Simulation summary

At the DFT (PBEsol) level, AuNi<sub>3</sub>Sn<sub>4</sub> (space group P2/m) shows a mean distance from the Ni site to its 8 nearest neighbours of 2.605 Å.